{"formula": "Cr2Li9F15", "sg": "Cm", "xc": "r²SCAN+U", "mean atomic volume [Å³ per atom]": 9.4}
{"formula": "PtRh4ScP", "sg": "P4/mmm", "xc": "r²SCAN", "mean atomic volume [Å³ per atom]": 14.7}
{"formula": "Pd8Ca2B2H", "sg": "Cmmm", "xc": "r²SCAN+rVV10", "mean atomic volume [Å³ per atom]": 14.9}
{"formula": "FeMnLi2O4", "sg": "I-4m2", "xc": "r²SCAN+U", "mean atomic volume [Å³ per atom]": 8.9}